DFT (r2SCAN) run on orthorhombic ScNiRuAl (No. 47) finished: elastic modulus c44 = 110 GPa, elastic modulus c55 = 72.2 GPa, elastic modulus c66 = 93.4 GPa
r2SCAN+rVV10 run on tetragonal Sr4SbAsO (No. 107) finished: elastic modulus c11 = 98.2 GPa, elastic modulus c12 = 24.9 GPa, elastic modulus c13 = 25.3 GPa, elastic modulus c33 = 76.6 GPa, elastic modulus c44 = 28.9 GPa, elastic modulus c66 = 34.8 GPa
r2SCAN+rVV10 run on monoclinic BaMnSe2 (No. 14) finished: elastic modulus c44 = 26.0 GPa, elastic modulus c55 = 12.6 GPa, elastic modulus c66 = 16.2 GPa, elastic modulus c15 = 10.8 GPa, elastic modulus c25 = -2.6 GPa, elastic modulus c35 = 5.7 GPa
r2SCAN+rVV10 run on monoclinic PdIrTe4 (No. 10) finished: elastic modulus c11 = 68.8 GPa, elastic modulus c12 = 33.5 GPa, elastic modulus c13 = 39.2 GPa, elastic modulus c22 = 142 GPa, elastic modulus c23 = 44.7 GPa, elastic modulus c33 = 145 GPa
r2SCAN+rVV10 run on triclinic AgTiPS5 (No. 2) finished: elastic modulus c24 = -0.8 GPa, elastic modulus c25 = 1.6 GPa, elastic modulus c26 = -0.7 GPa, elastic modulus c34 = -1.4 GPa, elastic modulus c35 = -1.3 GPa, elastic modulus c36 = 2.3 GPa
r2SCAN+rVV10 run on triclinic ZnInAlTe2Se2 (No. 1) finished: elastic modulus c11 = 53.9 GPa, elastic modulus c12 = 34.0 GPa, elastic modulus c13 = 28.6 GPa, elastic modulus c22 = 58.0 GPa, elastic modulus c23 = 28.1 GPa, elastic modulus c33 = 56.8 GPa
DFT (r2SCAN) run on tetragonal Ti2WGe2 (No. 127) finished: elastic modulus c11 = 279 GPa, elastic modulus c12 = 206 GPa, elastic modulus c13 = 102 GPa, elastic modulus c33 = 249 GPa, elastic modulus c44 = 121 GPa, elastic modulus c66 = 115 GPa
DFT (r2SCAN) run on tetragonal Ti3Ag4 (No. 139) finished: elastic modulus c11 = 154 GPa, elastic modulus c12 = 122 GPa, elastic modulus c13 = 104 GPa, elastic modulus c33 = 161 GPa, elastic modulus c44 = 77.2 GPa, elastic modulus c66 = 102 GPa
DFT (r2SCAN) run on triclinic KSn(SO4)F (No. 2) finished: elastic modulus c24 = 6.1 GPa, elastic modulus c25 = -1.3 GPa, elastic modulus c26 = -13.5 GPa, elastic modulus c34 = -0.4 GPa, elastic modulus c35 = 2.9 GPa, elastic modulus c36 = 4.5 GPa
DFT (r2SCAN) run on triclinic SrHgAs2O7 (No. 2) finished: elastic modulus c11 = 133 GPa, elastic modulus c12 = 44.5 GPa, elastic modulus c13 = 58.0 GPa, elastic modulus c22 = 109 GPa, elastic modulus c23 = 41.4 GPa, elastic modulus c33 = 126 GPa
DFT (r2SCAN) run on Sr2PdGa2 (C2/m) finished: elastic modulus c46 = 8.4 GPa
DFT (r2SCAN) run on Ta3VS6 (P6322) finished: elastic modulus c11 = 234 GPa, elastic modulus c12 = 58.1 GPa, elastic modulus c13 = 45.5 GPa, elastic modulus c33 = 165 GPa, elastic modulus c44 = 75.0 GPa
r2SCAN+rVV10 run on Au4InBi2Sb (I4/mmm) finished: elastic modulus c11 = 174 GPa, elastic modulus c12 = 41.1 GPa, elastic modulus c13 = 42.3 GPa, elastic modulus c33 = 173 GPa, elastic modulus c44 = 4.7 GPa, elastic modulus c66 = 1.3 GPa
r2SCAN+rVV10 run on monoclinic SnTeS4 (No. 10) finished: elastic modulus c11 = 107 GPa, elastic modulus c12 = 29.7 GPa, elastic modulus c13 = 12.5 GPa, elastic modulus c22 = 121 GPa, elastic modulus c23 = 12.0 GPa, elastic modulus c33 = 27.9 GPa
DFT (r2SCAN) run on ZrSi (Pnma) finished: elastic modulus c44 = 85.3 GPa, elastic modulus c55 = 96.0 GPa, elastic modulus c66 = 141 GPa
r2SCAN+rVV10 run on C16H18Cs2N4O12V2 (P-1) finished: elastic modulus c11 = 50.9 GPa, elastic modulus c12 = 17.5 GPa, elastic modulus c13 = 15.8 GPa, elastic modulus c22 = 23.0 GPa, elastic modulus c23 = 12.9 GPa, elastic modulus c33 = 32.7 GPa